DFT results

PBEsol on HSE06 geometries gives the N<sub>i</sub> defect in AlN (charge -2, spin 1/2, about Cs symmetry, nucleus: Al with 4 N at 1.75 to 1.92 Å, 1.75 Å from the atom with the most spin) (remark: this charge is never the stable one) a ²⁷Al nuclear quadrupole coupling constant (NQCC) of -9.96 MHz and a spin density integrated over the atom's Voronoi cell of 0.004 electrons. PBEsol on HSE06 geometries predicts that Mg on Al's site next to a vacancy of Al in alpha-Al2O3 (space group R-3c) (charge -1, spin 1/2, about C1 symmetry, nucleus: Al with 6 O at 1.85 to 1.96 Å, 3.98 Å from the atom with the most spin) (remark: the ground state is unsure) has a ²⁷Al nuclear quadrupole coupling constant (NQCC) of 2.44 MHz and a spin density integrated over the atom's Voronoi cell of 0.006 electrons.